RPBE ΔSCF on r2SCAN+rVV10 geometries run on clean Ir(111) surface, surface Ir atom (bonded to 9 Ir, and to Si of the adsorbate; 0.1 Å above the adsorbate-free surface's top heavy atom) beside reacted SiMe2Cl2 (split into C2H6ClSi (on Ir) and Cl (on Ir)), areal coverage of 0.98 per square nanometer (remark: its lab check passed, but had no case like this; other products may be lower) finished: Ir 4f7/2 binding energy (referenced to the Fermi level, calibrated to one measured line) = 60.48 eV, XPS chemical shift of Ir 4f7/2 from the substrate component = -0.33 eV